First-principles data

- gaseous GeMe3Br, name: bromotrimethylgermane: binary-encounter-Bethe (BEB) theory on G0W0 levels//ωB97X-D3(BJ) (remark: not checked against measurements) electron energy E_max at peak ionization cross section 66 eV
- gaseous As4, name: tetraarsenic: binary-encounter-Bethe (BEB) theory on G0W0 levels//ωB97X-D3(BJ) (remark: not checked against measurements) electron energy E_max at peak ionization cross section 50 eV
- gaseous InClBr2, name: dibromochloroindium: binary-encounter-Bethe (BEB) theory on G0W0 levels//ωB97X-D3(BJ) (remark: not checked against measurements) electron energy E_max at peak ionization cross section 66 eV
- gaseous OAc, name: the neutral radical of the acetato ligand: binary-encounter-Bethe (BEB) theory on G0W0 levels//ωB97X-D3(BJ) (remark: not checked against measurements) electron energy E_max at peak ionization cross section 90 eV
- gaseous Si(GeH3)(NMe2)3, name: tris(dimethylamino)(germyl)silane: binary-encounter-Bethe (BEB) theory on G0W0 levels//ωB97X-D3(BJ) (remark: not checked against measurements) electron energy E_max at peak ionization cross section 70 eV
- gaseous In(OH)2, name: dihydroxoindium: binary-encounter-Bethe (BEB) theory on G0W0 levels//ωB97X-D3(BJ) (remark: not checked against measurements) electron energy E_max at peak ionization cross section 90 eV
- gaseous GeF2I2, name: difluorodiiodogermane: binary-encounter-Bethe (BEB) theory on G0W0 levels//ωB97X-D3(BJ) (remark: not checked against measurements) electron energy E_max at peak ionization cross section 68 eV
- gaseous AlCl2(iPr-amd), name: dichloro(N,N'-diisopropylacetamidinato)aluminium: binary-encounter-Bethe (BEB) theory on G0W0 levels//ωB97X-D3(BJ) (remark: not checked against measurements) electron energy E_max at peak ionization cross section 72 eV